Computed values

1. V (space group Pm-3n), (001) slab, slab thickness = 8.9 Å: DFT-r2SCAN calculated bandgap 0.00 eV; vs observed: bulk V (phase not stated): band gap 0 eV (metallic, no gap)
2. La2CuO4 (space group Cmce), In substituting for Cu, 1 in 4: MACE-MPA-0 (machine-learned potential) substitutional energy -0.92 eV
3. V2WB6 (space group P6/mmm), neutral W-on-V antisite, 27-atom cell: DFT-r2SCAN N(E) within ~0.4 eV of EF 0.427 states/eV per atom
4. Ge9C (space group Imm2), (100) surface, 7.7 Å film: DFT-r2SCAN (remark: doubtful: the gap is so narrow that the bands may be crossed or inverted) calculated bandgap 0.10 eV